Calculated properties

According to TASK, an N vacancy near the interface of Al2O3 on Al0.25Ga0.75N(0001) (4.0 Å into the Al0.25Ga0.75N from interface 1, the Ga face, (0001), of Al0.25Ga0.75N against Al2O3, at a site bonded to 2 Al + 2 Ga) (remark: one site in one model; shallow levels aren't counted) has a stable charge state q at EF = EV (Al₀.₂₅Ga₀.₇₅N) of 3 e and a charge state with the lowest formation energy for EF at the CBM of Al₀.₂₅Ga₀.₇₅N of -1 e.